First-principles data

r2SCAN+rVV10, from the optical spectrum predicts that CsNd3Se4 (P63/mmc) has a plasma frequency of the Drude term of 3.15 eV.
DFT-PBEsol gives ScHfSn (P63/mmc) a density of 9.02 g/cm3, a signed distance to the hull of all other phases (positive above) of 75 meV/atom and a total density of states (TDOS) at EF of 1.29 per eV per atom.